DFT results

Calculations on CsCuSe (Cmcm) with DD-PBE0 yield a theoretical E_g of 3.4 eV. Calculations on Mg₄GeS₅ (I4, tetragonal) with PET-MAD-S 1.6 (machine-learned potential) yield a Hill-averaged shear modulus G_H of 48.79 GPa, an E_Hill of 119.8 GPa, a c11 of 145.3 GPa, a c12 of 43.26 GPa, a c13 of 36.12 GPa and a c33 of 139.9 GPa.